Crystal & Space group & System & expt. & Functional & Result \\
\hline
NaCoGeO$_4$ & P$\bar{6}$, No. 174 & - & - & a learned potential, on a structure that the potential relaxed and DFT didn't & volume by a learned potential, on a structure that it relaxed and DFT didn't 9.20 Å³ per atom; formation energy by a learned potential, on a structure that it relaxed and DFT didn't -1.762 eV per atom; energy above rivals by a learned potential, on a structure that it relaxed and DFT didn't 43 meV per atom \\
Sb$_2$S$_3$ & Pnn2, No. 34 & - & Sb2S3 (Pnma): cohesive energy = 3.12 eV per atom (heats of formation); Sb2S3 (stibnite, Pnma): density = 4.5 g/cm³ (printed as specific gravity) & r2SCAN+rVV10 & density 4.34 g/cm³; energy above competing phases 38 meV/atom; cohesive energy 3.24 eV/atom \\
Rb$_2$S$_2$ & Immm, No. 71 & - & - & HSEsol & net magnetic moment 0.00 μB/atom \\
MnPdO4 & I41md & - & - & DFT (r2SCAN) & volume 9.9 Å³/atom \\
ZrAl$_4$C$_4$ & P$\bar{3}$m1, No. 164 & - & - & DFT (r2SCAN) & net magnetic moment 0.00 μB/atom \\
LaNb3O6 & R-3 & - & - & DFT (r2SCAN) & theoretical band gap 0.00 eV \\
RhTl & P6$_3$/mmc, No. 194 & spin-restricted & - & DFT (r2SCAN) & shear modulus 20 GPa; Young's modulus 57 GPa \\
VSiF6 & R-3 & - & - & r2SCAN+U & density 3.48 g/cm³; energy above competing phases -47 meV/atom \\
LuO(OH) & Pmn2$_1$, No. 31 & - & - & r2SCAN+D4, quasi-harmonic to first order & mean linear thermal expansion at 300 K by r2SCAN 7.2 10⁻⁶/K; mean linear thermal expansion from 300 to 1000 K by r2SCAN 9.2 10⁻⁶/K; mean Grüneisen parameter at 300 K by r2SCAN 1.04; thermal pressure coefficient at 300 K by r2SCAN 2.57 MPa/K \\
Ag$_2$Se & P6$_3$/m, No. 176 & - & Ag2Se (P212121): band gap = 0.07 eV (approximate) & hybrid DFT (HSE06) & theoretical least direct gap 2.51 eV \\
Ni$_3$OsO$_6$ & R3, No. 146 & - & - & r2SCAN+U & largest atomic moment 1.64 μB; magnetisation 0.00 T; size of the spin polarisation at Fermi level 100 % \\
Na3AlAs2 & Ibam & - & - & r2SCAN+rVV10 & volume 23.6 Å³/atom \\